DFT results

[MACE-MPA-0 (machine-learned potential)] MgBiO3 (R-3): elastic tensor component C44 = 57.52 GPa, Voigt-Reuss-Hill Poisson ratio ν_VRH = 0.293, polycrystalline longitudinal elastic wave velocity vl = 5.563 km/s, isotropic aggregate VS = 3.012 km/s, Debye characteristic temperature from elastic data = 415.9 K